Calculated properties

| crystal | method | remark | barrier to pass through the sheet from where it lands [eV] |
|---|---|---|---|
| one Ru atom on free-standing pristine monolayer GaSe | r²SCAN+rVV10 | not checked against measurements; a trap on the path costs more to leave | 0.11 |